DFT results

Compound  Case  Functional  Remark  ¹⁷O quadrupolar coupling constant C_Q [MHz]  Electric field gradient asymmetry parameter
a-InGaZnO4 at a low density of 4.75 g/cm³  O atom (bonded to 1 In, 1 Ga and 1 Zn at 1.85 to 2.19 Å), defect-free, melt-quenched sample 4  r²SCAN  such values missed their lab check; a learned potential made the glass  5.52  0.21